Simulation summary

BiCuPtSe₃ in P2₁2₁2₁, no. 19 by r²SCAN → mh* along b 0.41 m0, hole effective mass along [001] 0.97 m0, hole eff. mass (a direction) 2.0 m0
NbV₃C₂P₂ in P3m1, no. 156 by r²SCAN → G 156 GPa, Young modulus 384 GPa, Poisson's coefficient ν 0.23, density ρ 5.89 g/cm3, bulk modulus 234 GPa, elastic anisotropy (universal index) 0.33
Li₇Co₃Mn₂O₁₂ in C2/m, no. 12 by r2SCAN+U → volume per atom 8.1 Å3/atom
RbCdInF6 in Imma by r2SCAN+SOC → spin splitting ΔEVB 0.00 meV, linear-in-k valence-band spin-splitting parameter 0.00 eV Å, conduction-electron spin splitting 0.00 meV, spin-splitting strength α in the conduction band 0.00 eV Å
Zr2Co5GaB2 in P4/mbm by r²SCAN → volume per atom 11.5 Å3/atom
KIn2I3 in I4/mmm by r2SCAN+rVV10 → average volume of potassium atoms by Bader partitioning 22.4 Å³, average volume of indium atoms by Bader partitioning 32.7 Å³, average volume of iodine atoms by Bader partitioning 53.8 Å³
Co₆NiRh in Amm2, no. 38 by r²SCAN → average volume of cobalt atoms by Bader partitioning 10.7 Å³, average volume of nickel atoms by Bader partitioning 11.0 Å³, average volume of rhodium atoms by Bader partitioning 14.9 Å³
Cs₄AmF₁₀ in C2/m, no. 12 by r²SCAN → formation enthalpy -2.88 eV per atom
SrCd2Cl6 in P-31m by r2SCAN+rVV10 → hole effective mass in the ab plane 2.9 m0, hole effective mass along [001] 5.3 m0
Ti₄Zn₃Ga in Pmmm, no. 47 by r²SCAN → 44 component of the elastic stiffness tensor in Voigt notation 78.9 GPa, 55 component of the elastic stiffness tensor in Voigt notation 111 GPa, 66 component of the elastic stiffness tensor in Voigt notation 112 GPa
Y₅Cu₂Sb in I4/mcm, no. 140 by r²SCAN → bulk resistivity times mean free path along the axis where the product is largest 27.9 ×10⁻¹⁶ Ω m²
AgMgCr₂O₈ in C2/m, no. 12 by HSE06 → theoretical direct gap Eg^dir 1.96 eV